Calculated properties

1. K2CuGa3Se6 (potassium copper gallium selenide) [C2/c, No. 15], geometry optimized at the r²SCAN+rVV10 level: B3LYP calculated band gap 2.66 eV
2. 1:2 ordered perovskite Ba3MgTa2O9: BEEF-vdW calculated band gap 3.45 eV
3. chalcopyrite LiGaTe2: r2SCAN, corrected for spin-orbit coupling calculated band gap 1.83 eV; vs measured: band gap = 2.31 eV (chalcopyrite)
4. KB3O5 [P21/c]: DFT-PBEsol calculated band gap 5.28 eV